Simulation summary

BaBe2ZnB2O6F2 [P-3, #147], under 2 GPa by DFT (PBEsol) (remark: doubtful) -> hole mass (harmonic mean over directions) 2.143 m_e
SiF4 [C2/c], on the lattice of GeF4 by r2SCAN meta-GGA (remark: doubtful) -> hole mass (harmonic mean over directions) 6.934 m_e
Te2O2SeS [Pm], +2% biaxial strain in the (001) plane by r2SCAN meta-GGA -> hole mass (harmonic mean over directions) 0.820 m_e
BeAs2 [C2/c, #15] by DFT (PBEsol) (remark: doubtful: the gap is so narrow that the bands may be inverted) -> hole mass (harmonic mean over directions) 0.151 m_e
BeZnSe2 [Pmc21, #26] by LMBJ -> hole mass (harmonic mean over directions) 0.557 m_e
BaLi4Sb2 [R-3m, #166] by AM05 -> hole mass (harmonic mean over directions) 0.319 m_e
Mg3Zn3Se5Te [P3m1, #156] by DFT (PBEsol) -> hole mass (harmonic mean over directions) 0.310 m_e, median energy of the optical transitions 5.253 eV
AgAlS2 [R3m] by r2SCAN meta-GGA -> hole mass (harmonic mean over directions) 0.657 m_e, median energy of the optical transitions 6.344 eV
SrPbSn2O6 [I-42m, #121], (100)-plane biaxial strain: +1.5% by WC -> hole mass (harmonic mean over directions) 1.266 m_e
SrPb2Te3 [P-3m1, #164], using the SrSn2Te3 cell parameters by r2SCAN+rVV10 -> hole mass (harmonic mean over directions) 0.218 m_e
Ga4BAs3Sb2 [Cm, #8] by optB88-vdW -> hole mass (harmonic mean over directions) 0.060 m_e
Li3PSe4 [Pmn21], -1.6% biaxial strain in the (010) plane by r2SCAN+D3(BJ) (remark: doubtful) -> hole mass (harmonic mean over directions) 1.290 m_e
S2As2O9 [P21/c, #14] by rVV10 -> hole mass (harmonic mean over directions) 2.380 m_e
C12H24N2S2 [P-1, #2], under 1.5 GPa by rVV10 -> hole mass (harmonic mean over directions) 7.138 m_e
Sc6AlGaN8 [C2] by DFT (PBEsol) -> hole mass (harmonic mean over directions) 0.450 m_e
C4H10Se [P1, #1] by DFT-LDA -> hole mass (harmonic mean over directions) 3.622 m_e
VS2H [R3m, #160], +1% [1-100] uniaxial strain by rVV10 -> hole mass (harmonic mean over directions) 2.740 m_e, energy relative to the unstrained cell 0.744 meV/atom, uniaxial stress, positive in tension 1.743 GPa
Na2H2Te [C2/c, #15] by r2SCAN meta-GGA (remark: doubtful) -> hole mass (harmonic mean over directions) 1.395 m_e
AuScO2 [R-3m] by r2SCAN meta-GGA -> hole mass (harmonic mean over directions) 0.405 m_e, shear modulus (Hill average) 44.33 GPa, Young's modulus (Hill average) 121.1 GPa, elastic constant C11 216.0 GPa, elastic constant C12 75.73 GPa
ordered In0.4Al0.6As0.8Sb0.2 [I-4m2, #119] by r2SCAN meta-GGA -> hole mass (harmonic mean over directions) 0.181 m_e
Hg3GeO4 [P1], -1.5% biaxial strain in the (100) plane by DFT-LDA -> hole mass (harmonic mean over directions) 1.188 m_e
C5FeO5 [C2/c, #15] by r2SCAN+rVV10 (remark: doubtful) -> hole mass (harmonic mean over directions) 6.254 m_e
beta-Ga2Se3 [Cc], -1% uniaxial strain along [001] by r2SCAN meta-GGA -> hole mass (harmonic mean over directions) 0.400 m_e, energy relative to the unstrained cell 0.636 meV/atom, uniaxial stress, positive in tension -0.739 GPa
Cs2Ag2HfS4 [C222, #21] by r2SCAN meta-GGA -> hole mass (harmonic mean over directions) 0.908 m_e
Ba2RuBiO6 [Fm-3m, #225] by DFT (PBEsol) (remark: not the ground state; doubtful: the gap is so narrow that the bands may be inverted) -> hole mass (harmonic mean over directions) 0.210 m_e
MgY2SnO6 [P-6m2, #187] by SG4 -> hole mass (harmonic mean over directions) 1.450 m_e
BaCuTeF [P4/nmm] by WC -> hole mass (harmonic mean over directions) 0.474 m_e
Nb2O5 [C2/m], +2.25% shear strain between [100] and [010] by r2SCAN meta-GGA -> hole mass (harmonic mean over directions) 1.208 m_e, energy relative to the unstrained cell 0.999 meV/atom, shear stress 0.838 GPa
CdBe4S3Te2 [Imm2, #44], shear strain of +3.38% between the [001] and [100] directions by LAK -> hole mass (harmonic mean over directions) 0.452 m_e
SiGe4C3 [I-42m], +1.5% biaxial strain in the (100) plane by DFT (PBEsol) (remark: doubtful: the gap is so narrow that the bands may be inverted) -> hole mass (harmonic mean over directions) 0.230 m_e
CdClI [P21/m, #11] by rev-vdW-DF2 -> hole mass (harmonic mean over directions) 0.708 m_e
La2YIn3Se6 [C2/m, #12] by MVS -> hole mass (harmonic mean over directions) 0.297 m_e